{"compound": "orthorhombic Lu6AsS4", "space_group": "Cmcm", "method": "DFT-PBEsol", "calculated bandgap [eV]": 0.0}
{"compound": "pyrochlore iridate Y2Ir2O7", "system": "P incorporated on the O sublattice (next to 2 Ir), site fraction 1/28", "method": "DFT (r2SCAN)", "a [Å]": 10.25, "mean distance between the dopant and its 2 nearest neighbours [Å]": 2.102, "relative change in volume per atom [%]": 2.672}
{"compound": "orthorhombic Mn6Co5Ni(001) surface", "space_group": "Immm", "system": "18.0 Å thin film", "method": "DFT (r2SCAN)", "E_vac − EF [eV]": 4.3}
{"compound": "SrIn2N2", "space_group": "P63/mmc", "system": "(11-20) surface, 5.2 Å film", "method": "DFT (LDA)", "calculated bandgap [eV]": 0.0}